r2SCAN predicts that wurtzite BeO (P63mc) has a softest optical mode frequency at q = 0 (negative if unstable) of 338.3 cm⁻¹, a lattice thermal conductivity (κ_xx + κ_yy + κ_zz)/3 at 300 K of 353.9 W/(m·K), a phonon thermal conductivity perpendicular to the c-axis at 300 K of 356.8 W/(m·K), a lattice thermal conductivity parallel to c (300 K) of 348.3 W/(m·K) and an isotropic average of the lattice thermal conductivity tensor at 300 K in the absence of isotopic disorder of 362.1 W/(m·K). Measurements on BeO (P63mc) find a thermal conductivity of 260 W/(m K) (ceramic, 293 K), a thermal conductivity of 370 W/(m K) (bromellite, in the basal plane) and a thermal conductivity of 2.5 W/(cm K) (approximate).
HSE06 predicts that LaCo3Pd2 (Cmmm) (remark: doubtful: the cells may be in different spin or electronic states, so their differences needn't come from the stated change) has a softest optical mode frequency at q = 0 (negative if unstable) of -146.3 cm⁻¹.
PET-MAD-S 1.6 (machine-learned potential) gives Rb2NbF4 (I4/mmm) (on the lattice of Cs2NbF4) a softest optical mode frequency at q = 0 (negative if unstable) of -51.10 cm⁻¹.
PBEsol gives tetragonal YC2 (I4/mmm) (+2% biaxial strain in the (001) plane, other dimensions held) a softest optical mode frequency at q = 0 (negative if unstable) of 305.7 cm⁻¹.
PBEsol gives KICl2 (R-3m) (lattice parameters set to RbICl2 values) a softest optical mode frequency at q = 0 (negative if unstable) of 16.21 cm⁻¹.
r2SCAN gives MgZn2Ge3 (Cmmm) a softest optical mode frequency at q = 0 (negative if unstable) of 13.54 cm⁻¹.
PBEsol gives HgBe4S5 (I-4m2) (uniaxial strain ε = -2% along [110]) a softest optical mode frequency at q = 0 (negative if unstable) of 30.94 cm⁻¹, a one-third of the trace of the high-frequency dielectric tensor of 6.276 and a n_∞ (orientational average) of 2.505.
LDA predicts that Na3TeF (Pm-3m) (+3.6% uniaxial strain along [111]) has a softest optical mode frequency at q = 0 (negative if unstable) of 98.52 cm⁻¹, a one-third of the trace of the high-frequency dielectric tensor of 4.256, a n_∞ (orientational average) of 2.063 and a birefringence (n_e − n_o) of 0.032.
SevenNet-0 (machine-learned potential) gives CuSiAsSe (R3m) a softest optical mode frequency at q = 0 (negative if unstable) of 60.24 cm⁻¹.
r2SCAN predicts that YCuPdIn (F-43m) (lattice parameters set to YPtPdIn values) has a softest optical mode frequency at q = 0 (negative if unstable) of 66.89 cm⁻¹.
rVV10 gives Na2MoBr6 (R-3) (-3% uniaxial strain along [11-20]) a softest optical mode frequency at q = 0 (negative if unstable) of 31.35 cm⁻¹.
PET-OMat-S (machine-learned potential) predicts that MgMnC2O6 (R-3) (-0.5% biaxial strain in the (10-10) plane) has a softest optical mode frequency at q = 0 (negative if unstable) of 170.2 cm⁻¹.
PBEsol predicts that Sr4GeS5 (I4/mmm) has a softest optical mode frequency at q = 0 (negative if unstable) of -173.6 cm⁻¹.
PBEsol predicts that A15 V3Al (uniaxial strain ε = +0.75% along [110]) has a softest optical mode frequency at q = 0 (negative if unstable) of 116.0 cm⁻¹.
PBEsol gives Ti3Cu (Immm) a softest optical mode frequency at q = 0 (negative if unstable) of 108.0 cm⁻¹.
r2SCAN predicts that NaAl2S3I (Cm) (lattice parameters set to AgAl2S3I values) has a softest optical mode frequency at q = 0 (negative if unstable) of 27.49 cm⁻¹, a one-third of the trace of the high-frequency dielectric tensor of 3.933 and a n_∞ (orientational average) of 1.983.